Calculated properties

Crystal  Theory  Remark  Calculated optical gap E_opt from Tauc extrapolation [eV]
Te51Si39Sb10 glass  r²SCAN with HSE06's shift  a learned potential made the glass; this method failed a lab check: Tauc gap, between like materials  1.13